Computed values

* HfZrO4 in Pc, Sc on Hf's site next to a vacancy of O, polar orthorhombic phase, Hf and Zr in alternate (001) planes, charge +1, on the O site with 2 Hf at 2.04 to 2.13 Å and 1 Zr at 2.17 Å: r2SCAN (remark: such values missed their lab check) initial-state ΔEB(O 1s), defective minus perfect crystal, for a single atom 3.1 Å from the defect centre (lower signed value of 2 site types there) 0.14 eV, initial-state chemical shift of the oxygen 1s binding energy, referenced to the perfect lattice, for the atom with the higher value of 2 distinct kinds lying 3.1 Å from the centre of the defect 0.26 eV, O 1s XPS binding energy shift from the pristine host (initial-state approximation, one atom 3.2 Å away from the defect center) 0.19 eV, O 1s XPS binding energy shift from the pristine host (initial-state approximation, one atom 3.3 Å away from the defect center) 0.52 eV, O 1s XPS binding energy shift from the pristine host (initial-state approximation, one atom 3.4 Å away from the defect center) 0.22 eV, O 1s XPS binding energy shift from the pristine host (initial-state approximation, one atom 3.5 Å away from the defect center) 0.15 eV